DFT results

formula  symmetry  system  functional  result
wurtzite-stannite copper zinc silicon selenide  -  substitutional Ge on the Cu site, 1 in every 8 substituted  PBEsol  substitution energy 1.94 eV
NiTa2S6  C2/m, No. 12  -  r²SCAN+D3(BJ)  formation energy -1.06 eV/atom